{"compound": "Ba3Sn2Ge2", "space_group": "Immm", "method": "r2SCAN meta-GGA", "computed band gap [eV]": 0.00}
{"compound": "Sc4In3Sn", "space_group": "Pmm2", "method": "r2SCAN meta-GGA", "computed band gap [eV]": 0.00}